Computed values

Calculations on a neutral native scandium interstitial (Sc$_\text{i}$) in ScGaAlN$_{3}$ in Cmc2$_{1}$ (24-atom cell, from the pure elements) with MACE-MPA-0 (machine-learned potential) yield an energy of formation of 2.84 eV. Calculations on a neutral Bi-on-Li antisite in LiSn2BiSe4 in P2/m (32-atom cell, from the pure elements) with DFT-PBEsol yield an energy of formation of 2.10 eV. With DFT-HSE06, we obtain for a neutral S vacancy (site 2 of 3) in W3MoS6Se2 in P-6m2 (36-atom cell, from the pure elements) (remark: doubtful: it includes the strain energy of another functional's geometry) an energy of formation of 3.29 eV. With DFT-PBEsol, we obtain for a neutral H interstitial in Ca2RuZn3 in R-3m (24-atom cell, from the pure elements) an energy of formation of -0.34 eV. Calculations on a neutral La vacancy in La3RhAg2In3 in P31m (27-atom cell, from the pure elements) with SOGGA (remark: doubtful: it includes the strain energy of another functional's geometry) yield an energy of formation of 3.11 eV. Calculations on a neutral lanthanum monovacancy (V$_\text{La}$) in La$_{2}$AgCu$_{4}$Ge$_{3}$ in P-4m2 (30-atom cell, from the pure elements) with DFT-r2SCAN (remark: doubtful) yield an energy of formation of 4.50 eV. With DFT-r2SCAN, we obtain for a neutral Se vacancy in MnSe in I-4m2 (32-atom cell, Se-rich) an energy of formation of 4.15 eV. With DFT-HSE06, we obtain for a neutral rhodium-on-zinc antisite (Rh$_\text{Zn}$) (next to 4 Cu, 2 Rh and 6 Zn) in RhCu$_{2}$Zn$_{5}$ in C2/m (32-atom cell, from the pure elements) (remark: doubtful: it includes the strain energy of another functional's geometry) an energy of formation of -0.17 eV. With DFT-PBEsol, we obtain for a neutral scandium monovacancy (V$_\text{Sc}$) in Sc$_{2}$SbBi in R-3m (28-atom cell, from the pure elements) an energy of formation of 3.36 eV. With DFT-HSE06, we obtain for a neutral native germanium interstitial (Ge$_\text{i}$) in Sn$_{6}$GeO$_{8}$ in P6$_{3}$mc (30-atom cell, from the pure elements) (remark: doubtful: it includes the strain energy of another functional's geometry) an energy of formation of 3.14 eV. Calculations on a neutral H interstitial in NbCo4Au in F-43m (24-atom cell, from the pure elements) with DFT-r2SCAN yield an energy of formation of 0.52 eV. With MACE-MPA-0 (machine-learned potential), we obtain for a neutral aluminum-on-tungsten antisite (Al$_\text{W}$) in WFe$_{4}$Al in F-43m (24-atom cell, from the pure elements) an energy of formation of -0.19 eV.